Computed values

Q: What does r2SCAN shifted to the HSE06 gap give for RbPmSe2O8 (P-3)?
A: The refractive index n (λ → ∞) is 1.62, the electronic dielectric constant is 2.62, the refractive index at 589 nm is 1.64, the long-wavelength Δn is 0.033, the birefringence value (Δn) at λ = 589 nm is 0.035 and the Abbe value is 53.